Calculated properties

r²SCAN+rVV10 predicts that Mo1 Nb2 Se6 [C2/m] has an energy per unit area required to peel a layer from the bulk of 23.0 meV Å⁻², an exfoliation energy per atom of 79 meV atom⁻¹, an exfoliation energy from a more stable stacking of 24.6 meV Å⁻², a N(EF) of the monolayer of 0.26 per eV per atom and a monolayer band overlap of 0.10 eV. DFT (r2SCAN) gives the (0001) surface plane of Ce1 Li2 P2 [P3̄m1] (Li-terminated, with P beneath) a mean tensile surface stress (τ11 + τ22)/2 of 0.3 N/m.